Simulation summary

Calculations on the etch step (*N)2SiF2 + HF(g) + NH3(g) → (*N)SiF3 + *NH + NH3(g) (HF breaking the Si-N back bond, with NH3 as the proton's relay; once the site has reacted with 1 HF; the site also has a dative bond to *NH2) on β-Si3N4(0001) at surface densities of 6.0 F nm⁻² and 6.0 NH nm⁻² (cell area 1.50 nm²) with r2SCAN+rVV10 yield a Δμ⊥ per cell (initial surface → TS, outward positive) of -0.35 e Å.
Calculations on the etch step (*Si)2(*SiCl)CCl → the surface without it + CCl2(g) (CCl2 leaving, with its neighbour's Cl; C in place of the reacting Si atom) on Si(100)-2×1 with the dangling bond of every dimer atom saturated by one Cl (cell area 1.18 nm²) with r2SCAN+rVV10 (remark: for the first to leave a perfect terrace; other bonds change too) yield a change in outward dipole moment per cell after the reaction step and removal of any gaseous product, relative to the surface before the step of 0.03 e Å.
Calculations on the reaction O-AlMe2* + H2O2 → O-AlMe(OMe)* + H2O (oxidant's insertion; following O-H* + AlMe3 → O-AlMe2* + CH4; the grafted Al is bonded to one O and one OH of the surface) on α-cristobalite SiO2(101) with 4.9 single silanols per nm² (1.63 nm² cell) with r2SCAN+rVV10 yield a change in outward dipole moment per cell from the pre-reaction to the post-reaction surface (any gaseous product removed) of 0.05 e Å.
With r2SCAN+rVV10, we obtain for the reaction O-TiCl3* + H2O → O-TiCl2(OH)* + HCl (co-reactant's ligand exchange; following O-H* + TiCl4 → O-TiCl3* + HCl; the grafted Ti is bonded to two O and one OH of the surface) on Ta2O5 (amorphous, OH coverage 4.7 nm⁻²) (cell area 1.27 nm²) (remark: one patch of a glass that a learned potential made) a change in outward dipole moment per cell from the pre-reaction to the post-reaction surface (any gaseous product removed) of -0.02 e Å.
Calculations on the reaction I* + H* → HI(g) (recombinative desorption) at two bonded surface atoms (Si-I and Ge-H) on otherwise H-passivated Si(110) surface (cell area 1.25 nm²) with r2SCAN+rVV10 (remark: the saddle may be that of another motion) yield a Δμ⊥ per cell (TS minus unreacted surface, positive toward vacuum) of -0.25 e Å, a net charge on the reacting Ge atom from Hirshfeld population analysis of the transition state of -0.04 e, a net charge on the reacting Si atom from Hirshfeld population analysis of the transition state of 0.11 e, a net charge on the reacting I atom from Hirshfeld population analysis of the transition state of -0.08 e and a net charge on the reacting H atom from Hirshfeld population analysis of the transition state of -0.01 e.
Calculations on the reaction B(C2H5)3(g) → B(C2H5)2* + C2H5* (dissociative adsorption; B(C2H5)2 goes to the N atom and C2H5 to the Al atom) at two bonded surface atoms (bare Al and bare N) on clean AlN(10-10) (1.23 nm² cell) with r2SCAN+rVV10 yield a Δμ⊥ per cell (TS minus unreacted surface, positive toward vacuum) of 0.30 e Å and a change in the supercell's outward dipole moment upon forming the adsorbed products from the surface before the step of 0.29 e Å.